Calculated properties

- Rb2AuBi (#194): HSE06 calculated VBM–CBM gap 0.00 eV